Compound, Space group, Case, Theory, Remark, Result
HfCo3B2, P6/mmm, cell and coordinates from the r²SCAN meta-GGA, r²SCAN, the lattice has imaginary phonons at 295 K in one or more functionals, "product ρλ of resistivity and mean free path (constant mean free path, along a) 23.4 ×10⁻¹⁶ Ω m²; product ρλ of resistivity and mean free path (constant mean free path, along c) 6.00 ×10⁻¹⁶ Ω m²; product ρλ of resistivity and mean free path (constant mean free path, from the conductivity's mean over directions) 11.9 ×10⁻¹⁶ Ω m²"
pristine tetragonal SrTiO3(001) with TiO2 termination, -, "etch step *Ti + *OH + HCl(g) → *Ti-Cl + H2O(g) (HCl turning OH into H2O, with its Cl going to Ti; once the site has reacted with 1 HCl), in-plane supercell area: 1.21 nm2", rev-vdW-DF2//r2SCAN+rVV10, not checked against measurements; a barrierless path may exist; the barrier may be largely the molecule's release from another site, activation barrier (from the adsorbed state) 0.39 eV; transition-state energy (relative to the separated reactants) -0.42 eV; reverse barrier (from the adsorbed products) 0.44 eV
gaseous SiEtCl3⁻, -, "doublet, anion of: trichloro(ethyl)silane", ωB97X-D3(BJ), -, lowest Hirshfeld spin population on one Cl atom 0.05; highest Hirshfeld spin population on one Cl atom 0.17
"Si dangling bond, Si_3 backbonds, near the SiO2/Si0.75Ge0.25(001) interface with Si0.75Ge0.25 pseudomorphic to Si", -, "0.8 Å into the Si0.75Ge0.25 from interface 2, total charge 0, reaction: Si• + HF → Si-F + H", r2SCAN+rVV10 + transition-state theory with a kT/h prefactor, "one path at one site in one model; the released atom ends up bonded, not free; not checked against measurements", log10 of the zero-point-corrected forward rate per second (at 125 °C) 2.1; log10 of the zero-point-corrected forward rate per second (at 400 °C) 6.7